Task: estimate the PBEsol result for cubic Ti2MoPd [Fm-3m].
Answer: N(E) within ~0.2 eV of EF 0.474 states/eV per atom and average vF 3.738 10⁵ m/s

Q: What does PBEsol give for a (101)-oriented surface of tetragonal Nb8Ru [I4/mmm] (9.2 Å film)?
A: The N(E) within ~0.2 eV of EF is 1.022 states/eV per atom.

Q: What does r²SCAN give for a (100)-oriented surface of tetragonal ScCoNiGe2 [I-4m2] (5.7 Å film)?
A: The N(E) within ~0.2 eV of EF is 0.604 states/eV per atom, the near-EF spin polarization is -2.54 % and the maximum local spin moment is 1.108 Bohr magnetons.

Task: estimate the HSE06 result for a (11-20)-oriented surface of trigonal dihafnium sulfide (Hf2S) [P-3m1] (6.8 Å film).
Answer: N(E) within ~0.2 eV of EF 0.389 states/eV per atom

Task: estimate the r2SCAN-L result for orthorhombic HfPtPd2 [Cmcm].
Answer: N(E) within ~0.2 eV of EF 0.274 states/eV per atom

Task: estimate the WC result for a (11-20)-oriented surface of rhombohedral PtAg3 [R-3m] (8.4 Å film) (remark: doubtful).
Answer: N(E) within ~0.2 eV of EF 0.404 states/eV per atom

Task: estimate the HSE06 result for Ti2TaMo2 [R-3m].
Answer: N(E) within ~0.2 eV of EF 0.773 states/eV per atom

Task: estimate the PBEsol result for a (110)-oriented surface of monoclinic Au5Zn2Ga2 [C2/m] (7.8 Å film).
Answer: N(E) within ~0.2 eV of EF 0.324 states/eV per atom

Task: estimate the PBEsol result for the (010) surface of Ir7Rh3 [C2/m] (7.6 Å film).
Answer: N(E) within ~0.2 eV of EF 1.549 states/eV per atom

Q: What does r2SCAN+SOC give for orthorhombic LaPdGaAl2 [Imm2]?
A: The N(E) within ~0.2 eV of EF is 0.438 states/eV per atom.

Task: estimate the r²SCAN result for a (11-20)-oriented surface of rhombohedral PtAgCu5Al [R3m] (10.4 Å film).
Answer: N(E) within ~0.2 eV of EF 0.333 states/eV per atom

Q: What does r²SCAN give for the (101) surface of Hf4VGa3 [I4/mcm] (11.6 Å film)?
A: The N(E) within ~0.2 eV of EF is 0.946 states/eV per atom.

Q: What does rMS-RPBEl give for orthorhombic TiNbRu3Al [Amm2]?
A: The N(E) within ~0.2 eV of EF is 0.178 states/eV per atom.

Q: What does r²SCAN give for a (010)-oriented surface of orthorhombic Nb2Co3Cu [Ama2] (4.1 Å film)?
A: The N(E) within ~0.2 eV of EF is 0.863 states/eV per atom, the near-EF spin polarization is -28.27 % and the maximum local spin moment is 1.892 Bohr magnetons.

Task: estimate the LDA result for a slab cut parallel to the (10-11) plane of Cr8Ru5 (about 8 Å thick).
Answer: N(E) within ~0.2 eV of EF 1.242 states/eV per atom

Task: estimate the HLE17 result for a (110)-oriented surface of tetragonal ordered Sr0.5Ca0.5Ag [P4/mmm] (10.6 Å film).
Answer: N(E) within ~0.2 eV of EF 0.751 states/eV per atom

Task: estimate the HSE06 result for the (10-10) surface of Al5Si [P-62m] (16.9 Å film).
Answer: N(E) within ~0.2 eV of EF 0.366 states/eV per atom

Task: estimate the PBEsol result for a (10-11)-oriented surface of rhombohedral Nb7Mn6 [R-3m] (8.4 Å film).
Answer: N(E) within ~0.2 eV of EF 1.352 states/eV per atom, near-EF spin polarization 6.47 % and maximum local spin moment 3.181 Bohr magnetons

Task: estimate the HISS result for a (010)-oriented surface of monoclinic La3FeAu [C2/m] (7.7 Å film).
Answer: N(E) within ~0.2 eV of EF 0.686 states/eV per atom, near-EF spin polarization 1.82 % and maximum local spin moment 2.518 Bohr magnetons

Q: What does LDA give for an atomically thin sheet of rhombohedral Ti2Te2P [R-3m] (2 layers)?
A: The N(E) within ~0.2 eV of EF is 0.468 states/eV per atom.

Task: estimate the HISS result for YbIn3 [Pm-3m].
Answer: N(E) within ~0.2 eV of EF 0.312 states/eV per atom and average vF 11.64 10⁵ m/s

Task: estimate the HISS result for the (110) surface of BaAg3Sb2 [C2/m] (13.2 Å film).
Answer: N(E) within ~0.2 eV of EF 0.100 states/eV per atom

Task: estimate the LDA result for CuP4 [P21/c].
Answer: N(E) within ~0.2 eV of EF 0.345 states/eV per atom

Task: estimate the v2-sregTM result for a (110)-oriented surface of tetragonal Sc2RuPd [P4/mmm] (9.1 Å film).
Answer: N(E) within ~0.2 eV of EF 0.663 states/eV per atom

Q: What does HSE06 give for a (001)-oriented surface of monoclinic Ag4Al7 [C2/m] (19.7 Å film)?
A: The N(E) within ~0.2 eV of EF is 0.276 states/eV per atom.

Task: estimate the PBEsol result for a (100)-oriented surface of tetragonal TiNi2Si2 [P4/nmm] (5.4 Å film).
Answer: N(E) within ~0.2 eV of EF 0.761 states/eV per atom

Task: estimate the r²SCAN result for a (110)-oriented surface of cubic PbNbF6 [Fm-3m] (9.4 Å film) (remark: doubtful: a missing or small moment may come from starting with too little spin, or none).
Answer: N(E) within ~0.2 eV of EF 1.056 states/eV per atom

Q: What does r²SCAN give for a (11-20)-oriented surface of rhombohedral CoAg3Al3 [R3m] (5.7 Å film) (remark: doubtful: the cells may differ in a second way, such as a distortion that only some of them made, so their differences needn't come from the stated change)?
A: The N(E) within ~0.2 eV of EF is 0.319 states/eV per atom and the near-EF spin polarization is -11.27 %.

Task: estimate the r²SCAN result for orthorhombic AgCuNiSn [Ama2].
Answer: N(E) within ~0.2 eV of EF 0.381 states/eV per atom

Q: What does r2SCAN-L give for tetragonal MoIr [P4/mmm]?
A: The N(E) within ~0.2 eV of EF is 0.512 states/eV per atom and the average vF is 7.350 10⁵ m/s.

Q: What does HSE06 give for a (110) film of Zr5In3 (about 8 Å thick ({101} on the underlying tetragonal axes), with Sn for the outermost In)?
A: The N(E) within ~0.2 eV of EF is 0.820 states/eV per atom.

Task: estimate the N12 result for a (110)-oriented surface of tetragonal Hf2Zr3C2N3 [I4/mmm] (9.2 Å film).
Answer: N(E) within ~0.2 eV of EF 0.209 states/eV per atom